r2SCAN, averaged at 300 K run on yttrium indium sulfide (YInS2) (space group R-3m) finished: mean hole mass = 0.33 mₑ
r2SCAN+rVV10, averaged at 300 K run on lead manganese selenide (Pb4MnSe5) (space group R-3m) finished: mean hole mass = 0.17 mₑ
r2SCAN+rVV10, averaged at 300 K run on LiSbS2 (space group Fdd2) finished: mean hole mass = 0.15 mₑ
r2SCAN, averaged at 300 K run on bismuth magnesium indium oxide (BiMg2InO6) (space group R3) finished: mean hole mass = 3.64 mₑ
r2SCAN, averaged at 300 K run on lead tetroxide (Pb3O4) (space group Pbam) finished: mean hole mass = 0.578 mₑ
r2SCAN, averaged at 300 K run on sodium bismuth oxide (NaBiO2) (space group C2/c) finished: mean hole mass = 0.84 mₑ
r2SCAN, averaged at 300 K run on zinc-blende ZnSe (space group F-43m) finished: mean hole mass = 0.65 mₑ; vs measured: hole mass = 0.6 m_e (zincblende)
r2SCAN+U, averaged at 300 K run on wolframite-type FeVO4 (space group P2/c) finished: mean hole mass = 1.88 mₑ
r2SCAN, averaged at 300 K run on Zn2SnO4 (space group Pbam) finished: mean hole mass = 4.137 mₑ
a calculation of effective masses (r2SCAN on HSE06's structure, without spin-orbit coupling) run on Ba2TaO3N (space group Immm) finished: mean hole mass = 0.41 mₑ, density-of-states mass of the electrons = 1.09 mₑ, electron mass in the lightest direction = 0.17 mₑ, electrons' distance to the next band at their edge = 1.14 eV, density-of-states mass of the holes = 1.35 mₑ, hole mass in the lightest direction = 0.16 mₑ
r2SCAN+rVV10, averaged at 300 K run on digallium trisulfide (Ga2S3) (space group R-3m) finished: mean hole mass = 0.86 mₑ
a calculation of effective masses (r2SCAN on HSE06+D3's structure, without spin-orbit coupling) run on yttrium triiodide (YI3) (space group R-3) finished: mean hole mass = 0.85 mₑ, density-of-states mass of the electrons = 6.51 mₑ, electron mass in the lightest direction = 0.89 mₑ, electrons' distance to the next band at their edge = 0.30 eV, density-of-states mass of the holes = 1.16 mₑ, hole mass in the lightest direction = 0.39 mₑ
r2SCAN+rVV10, averaged at 300 K run on GaGeSe (space group P-3m1) finished: mean hole mass = 0.45 mₑ
r2SCAN+rVV10, averaged at 300 K run on ordered CuI0.5Cl0.5 (space group P-3m1) finished: mean hole mass = 1.26 mₑ
r2SCAN, averaged at 300 K run on FeSe (space group P4/nmm) finished: mean hole mass = 2.10 mₑ
r2SCAN+D4, averaged at 300 K run on CdI2-type germanium(II) iodide finished: mean hole mass = 1.13 mₑ
r2SCAN, averaged at 300 K run on diantimony trioxide (Sb2O3) (space group Pnma) finished: mean hole mass = 0.96 mₑ
r2SCAN+rVV10, without spin-orbit coupling, averaged at 300 K run on lithium barium phosphide (Li2BaP2) (space group I4/mmm) finished: mean hole mass = 0.58 mₑ
a calculation of effective masses (r2SCAN on HSE06's structure, without spin-orbit coupling) run on rosiaite-type calcium metaantimonate finished: mean hole mass = 4.78 mₑ, density-of-states mass of the electrons = 0.42 mₑ, electron mass in the lightest direction = 0.38 mₑ, electron mass in the heaviest direction = 0.56 mₑ, electrons' distance to the next band at their edge = 3.13 eV, density-of-states mass of the holes = 7.53 mₑ
r2SCAN+rVV10, averaged at 300 K run on In3SCl (space group R3c) finished: mean hole mass = 1.75 mₑ
r2SCAN+rVV10, averaged at 300 K run on Rb2AgAuBr6 (space group C2/m) finished: mean hole mass = 0.53 mₑ
a calculation of effective masses (r2SCAN on HSE06's structure, without spin-orbit coupling) run on magnesium zinc phosphide (Mg2ZnP2) (space group P3m1) finished: mean hole mass = 0.45 mₑ, density-of-states mass of the electrons = 1.00 mₑ, electron mass in the lightest direction = 0.27 mₑ, electron mass in the heaviest direction = 0.30 mₑ, electrons' distance to the next band at their edge = 1.22 eV, density-of-states mass of the holes = 0.75 mₑ
r2SCAN+rVV10, averaged at 300 K run on Ca3GeSe4 (space group R3m) finished: mean hole mass = 0.23 mₑ
a calculation of effective masses (r2SCAN on HSE06's structure, without spin-orbit coupling) run on LiZn3AsSe2 (space group Imm2) finished: mean hole mass = 0.47 mₑ, density-of-states mass of the electrons = 0.11 mₑ, electron mass in the lightest direction = 0.11 mₑ, electron mass in the heaviest direction = 0.13 mₑ, electrons' distance to the next band at their edge = 2.04 eV, density-of-states mass of the holes = 1.08 mₑ